r²SCAN predicts that an O atom (bonded to 4 Zn; 3.94 Å from the defect) at interstitial H (charge +1; as a hydroxyl; nearest metals Zn at 2.4 Å, Ga at 2.5 Å, In at 2.8 Å, In at 2.9 Å and Zn at 2.9 Å) in amorphous InGaZnO$_{4}$ (remark: such values missed their lab check; a learned potential made the glass; includes a lasting rearrangement of the glass; the sign means little, as η is near 1) has a ¹⁷O quadrupolar coupling constant C_Q of 1.63 MHz and a quadrupolar asymmetry of 0.96.